With HSE06 on r2SCAN geometries, we obtain for a Ga atom (bonded to 4 O; 3.98 Å from the defect) at an O vacancy holding one H (charge -1; as H on metal; the missing O was bonded to 1 In and 2 Ga; nearest metals Ga at 1.8 Å, In at 2.1 Å, Ga at 2.1 Å, Ga at 3.4 Å and Ga at 3.6 Å) in amorphous In-Ga-O with In:Ga = 1:5 (remark: such values missed their lab check; a learned potential made the glass; metals trap two of the electrons, and in HSE06 such forms are almost never as stable as charge +1; the sign means little, as η is near 1) a C_Q (e²qQ/h) of ⁷¹Ga of 18.5 MHz.

Calculations on a Ga atom (bonded to 5 O; 3.78 Å from the defect) at an O vacancy holding one H (charge -1; as H on metal; the missing O was bonded to 3 Ga; nearest metals Ga at 1.9 Å, Ga at 2.0 Å, Ga at 2.5 Å, Ga at 2.9 Å and Zn at 3.0 Å) in amorphous Ga-Zn-O with Ga:Zn = 5:1 with HSE06 on r2SCAN geometries (remark: such values missed their lab check; a learned potential made the glass; metals trap two of the electrons; includes a lasting rearrangement of the glass; the sign means little, as η is near 1) yield a C_Q (e²qQ/h) of ⁷¹Ga of 15.4 MHz.

With DFT-r2SCAN, we obtain for a Ga atom (bonded to 4 O; 3.76 Å from the defect) at an O vacancy holding two H (charge +2; as one H on metal and a hydroxyl; the missing O was bonded to 3 Ga; nearest metals Ga at 1.7 Å, Ga at 2.1 Å, Ga at 2.9 Å, Ga at 3.3 Å and Ga at 3.4 Å) in amorphous form of Ga2O3 (remark: such values missed their lab check; a learned potential made the glass) a C_Q (e²qQ/h) of ⁷¹Ga of -26.3 MHz and a η (EFG) of 0.78.

Calculations on a Ga atom (bonded to 5 O; 3.19 Å from the defect) at an O vacancy holding one H (charge -1; as H on metal; the missing O was bonded to 1 In, 1 Ga and 1 Zn; nearest metals Zn at 2.2 Å, Ga at 2.2 Å, In at 2.5 Å, Ga at 2.8 Å and Zn at 3.1 Å) in amorphous In-Ga-Zn oxide (In:Ga:Zn = 1:4:1) with LAK on r2SCAN geometries (remark: such values missed their lab check; a learned potential made the glass; it may ionize in a larger cell; metals trap two of the electrons, and in HSE06 such forms are almost never as stable as charge +1) yield a C_Q (e²qQ/h) of ⁷¹Ga of 23.4 MHz.

Calculations on a Ga atom (bonded to 4 O; 3.22 Å from the defect) at interstitial H (charge -1; as H on metal; nearest metals Ga at 1.6 Å, Zn at 1.8 Å, Ga at 3.0 Å, Ga at 3.1 Å and Ga at 3.2 Å) in amorphous Ga-Zn-O with Ga:Zn = 2:1 with LAK on r2SCAN geometries (remark: such values missed their lab check; a learned potential made the glass; usually not the lowest form at this charge; includes a lasting rearrangement of the glass) yield a C_Q (e²qQ/h) of ⁷¹Ga of 15.7 MHz.